Simulation summary

Compound; System; Functional; Remark; NQCC C_Q for ¹⁷O [MHz]; η (EFG)
amorphous InGaZnO4 quenched at 3 K/ps; "O atom (bonded to 2 In and 1 Ga; 2.75 Å from the defect) at interstitial H (charge -1; as H on metal; nearest metals In at 1.8 Å, Ga at 2.7 Å, Zn at 2.9 Å, Ga at 2.9 Å and In at 2.9 Å)"; r²SCAN; "such values missed their lab check; a learned potential made the glass; usually not the lowest form at this charge; includes a lasting rearrangement of the glass"; 4.63; 0.38